In6GaP3As4 [#160] by LDA (remark: doubtful: it includes the strain energy of another functional's geometry) → formation energy per atom -0.22 eV atom⁻¹
CaMgGa2Al [#119] by r2SCAN → formation energy per atom -0.42 eV atom⁻¹
HfTi3Ni4Ga2Bi2 [#5] by PBEsol → formation energy per atom -0.46 eV atom⁻¹
BaNi2P2O8 [#148] by PBEsol → formation energy per atom -2.06 eV atom⁻¹